NiPd (Pm$\bar{3}$m, no. 221), at 1.5 GPa
functional: r²SCAN
total magnetic moment per atom: 0.56 μ_B/atom

In$_{3}$O$_{6}$Ti (R3, no. 146)
functional: PBEsol
calculated E$_{g}$: 0.00 eV